Calculated properties

Task: estimate the r²SCAN result for a dilute Zr dopant in D019 WCo3 (remark: it replaces W).
Answer: solution energy at the solubility limit 0.55 eV and volume difference relative to the pure host 5.4 Å³ per solute atom

Q: What does r²SCAN give for the ThCr2Si2-type PrCo2P2(103) surface (outermost layer Co, subsurface P)?
A: The outward displacement of the outermost Co atoms relative to the slab centre is -0.26 Å.

Q: What does r2SCAN+rVV10 with HSE06 band edges give for Cu on Zn's site in wurtzite ZnTe (P63mc) (in the growth that favours it most)?
A: The E_f(q = 0, EF = E_VBM) is 0.72 eV and the E_f(q = -1, EF = E_VBM) is 0.88 eV.

Q: What does r2SCAN+rVV10 with HSE06 band edges give for an interstitial hydrogen atom in K2ThSeS2 (C2/m, #12) (at the defect's most favorable μ limit)?
A: The E_f(q = +1, EF = E_VBM) is -0.23 eV, the E_f(q = 0, EF = E_VBM) is 2.48 eV and the E_f(q = -1, EF = E_VBM) is 3.95 eV.